tetragonal SiS2 [I-42d, #122] was studied in PET-OMAD-S (machine-learned potential), where its VRH shear modulus G equals 14.92 GPa, its VRH-averaged elastic modulus E equals 37.01 GPa, its C11 equals 49.48 GPa, its C12 equals -5.25 GPa, its C13 equals 26.57 GPa and its C33 equals 46.02 GPa.

Within PET-OMat-S (machine-learned potential), CsYTlInI6 [R3] is found to have a VRH shear modulus G of 2.51 GPa, a VRH-averaged elastic modulus E of 6.91 GPa, a C11 of 12.94 GPa, a C12 of 9.75 GPa, a C13 of 7.07 GPa and a C33 of 11.72 GPa.

Within PET-MAD-S 1.6+D3(BJ) (machine-learned potential), Ca3SeC3 [P-6m2, #187] is found to have a VRH shear modulus G of 37.19 GPa, a VRH-averaged elastic modulus E of 93.55 GPa, a C11 of 117.9 GPa, a C12 of 59.20 GPa, a C13 of 23.90 GPa and a C33 of 131.2 GPa.

Within PET-OMAD-S (machine-learned potential), La2CdAl7 [P4mm, #99] is found to have a VRH shear modulus G of 21.19 GPa, a VRH-averaged elastic modulus E of 57.39 GPa, a C11 of 84.62 GPa, a C12 of 57.04 GPa, a C13 of 51.38 GPa and a C33 of 101.8 GPa.

MgSiPSb [Cc, #9] was studied in PBEsol, where its VRH shear modulus G equals 23.73 GPa, its VRH-averaged elastic modulus E equals 62.79 GPa, its highest Γ-point phonon frequency of the simulation cell equals 462.2 1/cm, its polycrystalline Poisson's ratio ν (Hill average) equals 0.323, its vL (polycrystal) equals 5.141 km s⁻¹ and its transverse sound velocity vt of the polycrystalline aggregate equals 2.629 km s⁻¹.

Within PBEsol, RaBe2AsP [Cmcm, #63] is found to have a VRH shear modulus G of 47.37 GPa, a VRH-averaged elastic modulus E of 114.7 GPa, a highest Γ-point phonon frequency of the simulation cell of 546.6 1/cm, an enthalpy of mixing ΔH_mix from the I4/mmm end members RaBe2P2 and RaBe2As2 of 1.378 meV atom⁻¹, a polycrystalline Poisson's ratio ν (Hill average) of 0.211 and a vL (polycrystal) of 4.605 km s⁻¹.

Mo6IrPt [Pm-3, #200] was studied in PET-OMAD-S (machine-learned potential), where its VRH shear modulus G equals 96.61 GPa, its VRH-averaged elastic modulus E equals 259.4 GPa, its highest Γ-point phonon frequency of the simulation cell equals 255.2 1/cm, its enthalpy of mixing ΔH_mix from the Pm-3n end members Mo3Ir and Mo3Pt equals 3.679 meV atom⁻¹, its polycrystalline Poisson's ratio ν (Hill average) equals 0.342 and its vL (polycrystal) equals 5.523 km s⁻¹.

AlNbO4 [F-43m, #216] was studied in vdW-DF3-opt1, where its VRH shear modulus G equals 20.06 GPa, its VRH-averaged elastic modulus E equals 56.26 GPa, its C11 equals 112.8 GPa, its C12 equals 87.38 GPa and its C44 equals 27.22 GPa.

RbNa2As [R-3m, #166] was studied in PBEsol, where its VRH shear modulus G equals 9.87 GPa, its VRH-averaged elastic modulus E equals 23.51 GPa, its C11 equals 50.01 GPa, its C12 equals 12.62 GPa, its C13 equals 4.66 GPa and its C33 equals 8.97 GPa.

W3VC2N2 [R-3m, #166] was studied in PET-OMat-S (machine-learned potential), where its VRH shear modulus G equals 120.1 GPa, its VRH-averaged elastic modulus E equals 319.1 GPa, its C11 equals 484.6 GPa, its C12 equals 217.7 GPa, its C13 equals 252.7 GPa and its C33 equals 387.2 GPa.

Within MACE-MPA-0 (machine-learned potential), Ti3Co6Ni2Pt [C2/m, #12] is found to have a VRH shear modulus G of 113.4 GPa, a VRH-averaged elastic modulus E of 288.8 GPa, a highest Γ-point phonon frequency of the simulation cell of 297.1 1/cm, an enthalpy of mixing ΔH_mix from the P4/mmm end members TiCo2Pt and TiCo2Ni of 8.808 meV atom⁻¹, a polycrystalline Poisson's ratio ν (Hill average) of 0.274 and a vL (polycrystal) of 6.292 km s⁻¹.

ScSb3Se4S2 [Pm, #6] was studied in MACE-MPA-0+D3(BJ) (machine-learned potential), where its VRH shear modulus G equals 15.00 GPa, its VRH-averaged elastic modulus E equals 38.40 GPa, its highest Γ-point phonon frequency of the simulation cell equals 261.1 1/cm and its polycrystalline Poisson's ratio ν (Hill average) equals 0.280.

RuRhPt2 [P4/mmm, #123] was studied in PET-OMAD-S (machine-learned potential), where its VRH shear modulus G equals 146.9 GPa, its VRH-averaged elastic modulus E equals 377.3 GPa, its C11 equals 452.4 GPa, its C12 equals 200.0 GPa, its C13 equals 219.5 GPa and its C33 equals 436.0 GPa.

Mg4Bi [P-3m1, #164] was studied in PET-OMat-S (machine-learned potential), where its VRH shear modulus G equals 16.44 GPa, its VRH-averaged elastic modulus E equals 43.38 GPa, its C11 equals 70.74 GPa, its C12 equals 47.44 GPa, its C13 equals 10.17 GPa and its C33 equals 85.35 GPa.

Within SevenNet-l3i5 (machine-learned potential), Pb4CoCuAg2N2 [I4/mmm, #139] is found to have a VRH shear modulus G of 11.17 GPa, a VRH-averaged elastic modulus E of 31.62 GPa, a C11 of 61.71 GPa, a C12 of 54.20 GPa, a C13 of 38.25 GPa and a C33 of 223.1 GPa.

Within SevenNet-l3i5 (machine-learned potential), Ag3LuBr6 [R3, #146] is found to have a VRH shear modulus G of 4.37 GPa, a VRH-averaged elastic modulus E of 12.58 GPa, a C11 of 43.04 GPa, a C12 of 32.22 GPa, a C13 of 28.16 GPa and a C33 of 42.69 GPa.